With r²SCAN on r²SCAN+rVV10 geometries, we obtain for a surface Zn atom (bonded to 3 O, and to S of the adsorbate; 1.4 Å below the adsorbate-free surface's top heavy atom) beside intact adsorbed H2S on hydroxylated wurtzite ZnO(0001) (5.6 bridging OH/nm²) (coverage 0.92 per nm²) (remark: the slab has an unscreened polarization field; at best metastable, as a reacted form is lower; a bond of the surface opens) a Bader effective charge of zinc in the ground state of 1.21 e and an atoms-in-molecules (AIM) charge on Zn with the core vacancy present and its charge counted of 1.78 e.